{"formula": "InLaBa", "sg": "P4/nmm", "xc": "r2SCAN", "electric field gradient Vzz at Ba [×10²¹ V/m²]": 6.19, "(Vxx − Vyy)/Vzz at the Ba site": 0.00, "magnitude of e²qQ/h at the Ba site [MHz]": 35.3, "highest Ba NQR frequency [MHz]": 17.7, "electric field gradient Vzz at La [×10²¹ V/m²]": -3.97, "(Vxx − Vyy)/Vzz at the La site": 0.00}
{"formula": "Tl2Rb2Se3", "sg": "C2/m", "xc": "r²SCAN+rVV10", "formation energy per atom [eV/atom]": -0.8}
{"formula": "ZnFe2Ti", "sg": "P4/mmm", "xc": "r2SCAN", "average volume of titanium atoms by Bader partitioning [Å³]": 9.9, "average volume of iron atoms by Bader partitioning [Å³]": 14.1, "average volume of zinc atoms by Bader partitioning [Å³]": 13.8}
{"formula": "ZnCoF6", "sg": "P-31c", "xc": "r²SCAN+U", "in-plane (ab) hole effective mass [m0]": 14, "hole mass parallel to the c-axis [m0]": 16}
{"formula": "Zn6Pt5Ni", "sg": "P2/m", "xc": "r2SCAN", "ρλ along the worst axis [×10⁻¹⁶ Ω m²]": 14.4}
{"formula": "Tm2TbNa3Te6", "sg": "C2/m", "xc": "HSE06", "remark": "4f levels left out", "calculated smallest direct band-gap energy Eg,dir [eV]": 2.50, "calculated Eg (with SOC) [eV]": 1.50, "calculated minimum direct band gap with spin-orbit coupling [eV]": 2.36}
{"formula": "YMoO3", "sg": "Pnma", "xc": "r²SCAN+U", "average volume of yttrium atoms by Bader partitioning [Å³]": 12.3, "average volume of molybdenum atoms by Bader partitioning [Å³]": 12.0, "average volume of oxygen atoms by Bader partitioning [Å³]": 12.5}
{"formula": "GaMnY", "sg": "Pnma", "xc": "r2SCAN", "plasma energy ħω_p [eV]": 1.74, "root mean square (RMS) electron velocity on the Fermi surface [×10⁵ m/s]": 2.77, "interconnect figure of merit ρλ [×10⁻¹⁶ Ω m²]": 47.4, "lowest plasma frequency ωp [eV]": 1.65, "maximum Drude plasma frequency [eV]": 1.82, "electrical resistivity times electron mean free path (ρ·λ) for transport along the best axis [×10⁻¹⁶ Ω m²]": 43.8}
{"formula": "Sn2Sr", "sg": "R-3m", "xc": "r2SCAN", "elastic stiffness constant C11 [GPa]": 72.3, "elastic stiffness constant C12 [GPa]": 20.8, "elastic stiffness constant C13 [GPa]": 19.2, "elastic stiffness constant C33 [GPa]": 80.2, "elastic stiffness constant C44 [GPa]": 29.0, "elastic stiffness constant C14 [GPa]": 4.0}
{"formula": "ZnPt4Nb5", "sg": "P4/mmm", "xc": "r2SCAN", "electronic DOS at the Fermi energy [per eV per atom]": 0.52}
{"formula": "BaSn2Bi", "sg": "Cmcm", "xc": "r²SCAN+rVV10", "Re εr at 633 nm wavelength": -12, "absorptive part ε2 of the complex permittivity for 633 nm light": 21}
{"formula": "MoO8P2", "sg": "Pnma", "xc": "r2SCAN", "Eg (r2SCAN, no SOC) [eV]": 1.30}